Simulation summary

r²SCAN+rVV10 gives the ligand transfer F* + SiCl2(CH3)2 → Cl* + SiFCl(CH3)2, which hands Cl to a top Zr atom (originally bonded to 6 F) on β-ZrF4(-111) (1.80 nm² cell) a Bader charge of the reacting Zr atom at the transition state of 2.85 e, a Bader charge of the reacting F atom at the transition state of -0.83 e, a Bader charge of the reacting Si atom at the transition state of 2.95 e and a Bader charge of the reacting Cl atom at the transition state of -0.62 e.
r²SCAN+rVV10 predicts that the reaction ZnEt* → Zn* + Et* (further dissociation; following ZnEt2 → ZnEt* + Et*; the grafted Zn is bonded to one O of the surface) on bare monoclinic ZrO2(-111) (1.33 nm² cell) (remark: the saddle may be that of another motion) has a Bader charge of the reacting Zr atom at the transition state of 2.55 e, a Bader charge of the reacting O atom at the transition state of -1.28 e, a Bader charge of the reacting Zn atom at the transition state of 1.24 e and a Bader charge of the reacting C atom at the transition state of -0.39 e.